DFT results

When Si-terminated IrSi(011) with one Ir atom 3.5 Å below the surface replaced by N (axes b < a < c, N relaxes off the site) is calculated with RPBE on rescaled rev-vdW-DF2 geometries (remark: the same calculation in rev-vdW-DF2 missed its lab check on pure metals; a whole plane shifted sideways, so it may depend on the slab's size), the energy change on replacing one iridium atom with nitrogen drawn from gaseous NH₃ less 3/2 H₂, the removed atom going to solid iridium is 2.93 eV.
When the B_Ni defect at a site 5.2 Å under the (100) surface of ferromagnetically ordered Ni is calculated with RPBE on rescaled rev-vdW-DF2 geometries (remark: the same calculation in rev-vdW-DF2 missed its lab check on pure metals), the formation energy of substitutional B on the Ni site relative to BH₃(g) − 3/2 H₂(g) and ferromagnetic Ni(s) is -0.06 eV.